Calculated properties

Formula	System	Method	Remark	Result
Si0.5Ge0.5(001)-(2×1) at the Si in-plane lattice parameter (ε = −2.0%), otherwise clean	reaction BCl2* → BCl* + Cl* (decomposition of an adsorbed fragment; the group's Cl moves to a surface Si atom that is two bonds from its site, and its B atom bonds to a surface Ge atom that is two bonds from its site) at the two atoms of one dimer (Si-BCl2 and Si-Cl), lateral cell area of 2.36 nm²	transition-state theory on r2SCAN+rVV10	this method missed its lab check on barriers; a state with two lone dangling bonds may have a lower, spin-polarized form; one random arrangement of the alloy	log10 of the rate constant of crossing the barrier in s⁻¹ (from the start of the path, 400 °C) 7.6; log10 of the rate constant of crossing the barrier in s⁻¹ (from the start of the path, 600 °C) 8.8; log10 of the rate constant of crossing the barrier in s⁻¹ (from the start of the path, 800 °C) 9.5; log10 of the rate constant of crossing the barrier in s⁻¹ (from the start of the path, 1000 °C) 10.0
silanol-terminated SiO2(101) in the α-cristobalite structure, α_OH = 4.9 OH/nm² (single silanols only)	reaction O-H* + SiMe3Cl → O-SiMe3* + HCl (first ligand exchange), lateral cell area of 1.63 nm²	transition-state theory on r2SCAN+rVV10	this method missed its lab check on barriers	log10 of the rate constant of crossing the barrier in s⁻¹ (from the adsorbed state, 300 °C) 2.5; log10 of the rate constant of crossing the barrier in s⁻¹ (from the adsorbed state, 400 °C) 3.9
Si(111), with one H on each top Si atom	etch step (*Si)GeH(OH)2 + HF(g) + H2O(g) → *SiH + GeHF(OH)2(g) + H2O(g) (HF breaking the last Ge-Si back bond, with H2O as the proton's relay), 1.15 nm² cell	transition-state theory on HSE06-D3(BJ)//r2SCAN+rVV10	r2SCAN+rVV10 missed its lab check on barriers	log10 of the rate constant of crossing the barrier in s⁻¹ (from the adsorbed state, 25 °C) -21.3; log10 of the rate constant of crossing the barrier in s⁻¹ (from the adsorbed state, 250 °C) -6.6; log10 of the rate constant of crossing the barrier in s⁻¹ (from the adsorbed state, 600 °C) 1.2